DFT results

β-FeP4 [C2/c], interstitial Ag
functional: the study of a defect (r2SCAN, against HSE06's band edges)
mid-gap defect formation energy in the most favourable chemical-potential limit: 4.38 eV
midgap interstitial formation energy E_form relative to the elemental phase: 4.38 eV

NbS2ICl [P-1], zirconium on the niobium site
functional: the study of a defect (r2SCAN+rVV10, against HSE06's band edges)
mid-gap defect formation energy in the most favourable chemical-potential limit: 0.46 eV

ordered In0.5GaAl0.5O3 [C2/c], nitrogen interstitial defect
functional: the study of a defect (r2SCAN, against HSE06's band edges)
mid-gap defect formation energy in the most favourable chemical-potential limit: 5.76 eV
midgap interstitial formation energy E_form relative to the elemental phase: 4.73 eV

SiSeS [P21/c], interstitial H
functional: the study of a defect (r2SCAN+rVV10, against HSE06's band edges)
mid-gap defect formation energy in the most favourable chemical-potential limit: 1.89 eV

ordered ZnSn0.5Si0.5P2 [I-4], selenium interstitial defect
functional: the study of a defect (r2SCAN, against HSE06's band edges)
mid-gap defect formation energy in the most favourable chemical-potential limit: 3.30 eV
midgap interstitial formation energy E_form relative to the elemental phase: 2.49 eV

MgGeAs2 [I-42d], indium on the magnesium site
functional: the study of a defect (r2SCAN, against HSE06's band edges)
mid-gap defect formation energy in the most favourable chemical-potential limit: 0.23 eV

PbZrO3 [Pbam], hydrogen interstitial defect
functional: the study of a defect (r2SCAN, against HSE06's band edges)
mid-gap defect formation energy in the most favourable chemical-potential limit: 0.76 eV

ordered MgSe0.75S0.25 [R3m], gallium interstitial defect
functional: the study of a defect (r2SCAN+rVV10, against HSE06's band edges)
mid-gap defect formation energy in the most favourable chemical-potential limit: 1.95 eV
midgap interstitial formation energy E_form relative to the elemental phase: 1.95 eV